DFT results

Crystal  Case  Theory  Remark  Result
amorphous SiO2 film surface with an areal OH density of 4.1/nm²  methoxo(methyl)bis(methylcyclopentadienyl)hafnium adsorbed on a full inhibitor layer of acetic acid (bound by AcOH + OH* → C2H3O2* + H2O; 3.4 per nm²), cell footprint 1.45 nm²  transition-state theory on HSE06-D3(BJ)//r2SCAN+rVV10  not checked against measurements; one patch of a glass that a learned potential made; the slab has a lower form; with estimated vibrations  Arrhenius desorption activation energy of the intact molecule at 250 °C 0.80 eV; log10(k_des/s⁻¹) for molecular desorption at 150 °C 9.2; log10(k_des/s⁻¹) for molecular desorption at 250 °C 11.1; log10(k_des/s⁻¹) for molecular desorption at 350 °C 12.3
OH-terminated a-WO3 (4.1 OH/nm²) as a model for tungsten native oxide  acetylacetone (enol) adsorbed, cell footprint 1.46 nm²  transition-state theory on ωB97M-V//r2SCAN+rVV10  not checked against measurements; one patch of a glass that a learned potential made  Arrhenius desorption activation energy of the intact molecule at 250 °C 0.96 eV; log10(k_des/s⁻¹) for molecular desorption at 150 °C 7.3; log10(k_des/s⁻¹) for molecular desorption at 250 °C 9.5; log10(k_des/s⁻¹) for molecular desorption at 350 °C 10.9; log10(k_des/s⁻¹) for molecular desorption at 450 °C 12.0
adsorbate-free Si(100) with p(2×2) dimer buckling  SnCl4 adsorbed, cell footprint 1.18 nm²  transition-state theory on HSE06-D3(BJ)//r2SCAN+rVV10  not checked against measurements; a lower, reacted state exists  Arrhenius desorption activation energy of the intact molecule at 250 °C 0.51 eV; log10(k_des/s⁻¹) for molecular desorption at 150 °C 9.5; log10(k_des/s⁻¹) for molecular desorption at 250 °C 10.6; log10(k_des/s⁻¹) for molecular desorption at 350 °C 11.4; log10(k_des/s⁻¹) for molecular desorption at 450 °C 12.0
clean (0001) surface of ruthenium  tricarbonyl(cycloheptatriene)molybdenum adsorbed, cell footprint 1.01 nm²  transition-state theory on optB88-vdW//r2SCAN+rVV10  not checked against measurements; the adsorbed molecule has a nearly broken bond  Arrhenius desorption activation energy of the intact molecule at 250 °C 4.24 eV; log10(k_des/s⁻¹) for molecular desorption at 150 °C -30.2; log10(k_des/s⁻¹) for molecular desorption at 250 °C -20.5; log10(k_des/s⁻¹) for molecular desorption at 350 °C -14.0; log10(k_des/s⁻¹) for molecular desorption at 450 °C -9.3
clean (110) surface of tungsten  bis(cyclopentadienyl)dimethylhafnium adsorbed on a full inhibitor layer of bis(dimethylamino)dimethylsilane (bound by SiMe2(NMe2)2 → SiC4H12N* + C2H6N*; 1.3 per nm²), cell footprint 1.48 nm²  transition-state theory on r2SCAN+rVV10  not checked against measurements; with estimated vibrations  Arrhenius desorption activation energy of the intact molecule at 250 °C 0.64 eV; log10 of the attempt frequency for molecular desorption in s⁻¹ at 250 °C 17.8; log10(k_des/s⁻¹) for molecular desorption at 150 °C 10.1; log10(k_des/s⁻¹) for molecular desorption at 250 °C 11.6; log10(k_des/s⁻¹) for molecular desorption at 350 °C 12.6
bare TiN(100)  MoO2Cl2 adsorbed on a full inhibitor layer of diethyl sulfide (bound by Et2S → C2H5S* + C2H5*; 2.2 per nm²), 1.78 nm² cell  transition-state theory on r2SCAN+rVV10  not checked against measurements; with estimated vibrations  Arrhenius desorption activation energy of the intact molecule at 400 °C 2.96 eV; log10 of the attempt frequency for molecular desorption in s⁻¹ at 400 °C 19.1; log10(k_des/s⁻¹) for molecular desorption at 250 °C -9.4; log10(k_des/s⁻¹) for molecular desorption at 400 °C -3.0; log10(k_des/s⁻¹) for molecular desorption at 550 °C 1.0
amorphous Al2O3 with 7.2 F per nm²  MoF6 adsorbed, 1.11 nm² cell  transition-state theory on rev-vdW-DF2//r2SCAN+rVV10  not checked against measurements; a lower, reacted state exists; includes a rearrangement of the surface; one patch of a glass that a learned potential made; the slab has a lower form  Arrhenius desorption activation energy of the intact molecule at 250 °C 1.54 eV; log10(k_des/s⁻¹) for molecular desorption at 150 °C -0.4; log10(k_des/s⁻¹) for molecular desorption at 250 °C 3.1; log10(k_des/s⁻¹) for molecular desorption at 350 °C 5.5; log10(k_des/s⁻¹) for molecular desorption at 450 °C 7.2
clean (110) surface of molybdenum  HfCl4 adsorbed on a full inhibitor layer of acetylacetone (enol) (bound by Hacac → C5H7O2* + ½ H2; 3.3 per nm²), cell footprint 1.54 nm²  transition-state theory on r2SCAN+rVV10  not checked against measurements; with estimated vibrations  Arrhenius desorption activation energy of the intact molecule at 250 °C 0.39 eV; log10 of the attempt frequency for molecular desorption in s⁻¹ at 250 °C 16.5; log10(k_des/s⁻¹) for molecular desorption at 150 °C 11.8; log10(k_des/s⁻¹) for molecular desorption at 250 °C 12.7